According to r²SCAN, Co7Ti4Ge3Si3 [R3m] (at 8 GPa) has a lattice constant a of 10.49 Å, a cell parameter along the c axis of 6.437 Å, a ρ_calc of 7.360 g/cm3, a mean nearest-neighbour distance of 2.355 Å, a shortest Co–X distance (X in the first shell) of 2.260 Å and a longest Co–neighbour distance in the first coordination sphere of 2.660 Å. According to PBE+U, MnLi6B4O10 [P-1] has a lattice constant a of 3.342 Å, a b-axis lattice constant of 6.731 Å and a cell parameter along the c axis of 9.406 Å.